Computed values

crystal; symmetry; system; measured; theory; remark; result
Ga2Ir2LaSr (11-20) surface; P-3m1; 8.6 Å thin film; -; HSEsol; -; work function 3.02 eV
Ir8Mo; -; (100) film, around 8 Å thick, {110} surface in the parent cubic setting, substitutional Co on the outermost Ir sites; -; GGA-PBEsol; -; "mean distance to the nearest neighbour 2.490 Å; height between the outermost atoms 6.275 Å; distance from a replaced site to the nearest atom of the rest of the film 2.433 Å"
Ag2GeS3; P21/c; -; Ag2GeS3 (Cmc21): formation enthalpy = -198 kJ/mol (298 K, EMF); LDA; doubtful: it includes the strain energy of another functional's geometry; energy of formation -0.24 eV per atom
NiCo4RuFe4; Pm; -; -; GGA-PBEsol; -; energy of formation 0.06 eV per atom
CaB2N4H16; C2/m; Cd_B defect, substituted fraction x = 1/6; -; PBEsol+D3(BJ); -; "calculated widest gap near the Fermi level 2.685 eV; calculated gap between filled and empty levels 0.940 eV"
La6SbBi5 (010) surface; C2/m; 20.8 Å thin film; -; GGA-PBEsol; -; work function 3.61 eV
Sb4SeTe5; Imm2; -; -; HSE; -; density of states within about 0.2 eV of the Fermi level 0.547 states/eV per atom
Cu2Pd6B; Fm-3m; Li_Pd defect, substituted fraction x = 1/24; -; LDA; doubtful: it includes the strain energy of another functional's geometry; substitution energy -0.45 eV
Ta4Sr3O12; Im-3; neutral O_i defect, simulation box of 38 atoms; -; HSE; -; density of states within about 0.4 eV of the Fermi level 0.110 states/eV per atom
FePdOTe; P4/nmm; -; -; r²SCAN; -; net moment 0.95 μB per atom
MgCdZn3Te5; Imm2; (100) surface, 4.4 Å film; -; MS0; -; calculated smallest direct gap 2.322 eV
MnTi6P2 (10-10) surface; P-62m; 11.7 Å thin film; -; PBEsol+DMFT; -; "largest lasting moment of a d shell in the paramagnet 0.459 μB; largest instantaneous moment of a d shell 1.890 μB; mass enhancement of the quasiparticles 1.297"